Computed values

Calculations on a (100) slab of Y2Si3N4O3 melilite (film 3.8 angstroms in thickness) with HSE06@PBE yield an EA of 2.12 eV.
With r²SCAN, we obtain for a (100) slab of orthorhombic PdNiSi2 in Pmn2_1, orthorhombic (film 6.8 angstroms in thickness) an E_surf of 1.65 J m⁻².
Calculations on a (101) slab of MnFe (approximately 8 Å thick, {111} in cubic notation, with platinum replacing the outermost manganese) with PBE (remark: doubtful) yield a calculated E_gap of 0.00 eV.
With vdW-DF-C09, we obtain for YOI in P4/nmm a volume of 22.9 Å³ per atom.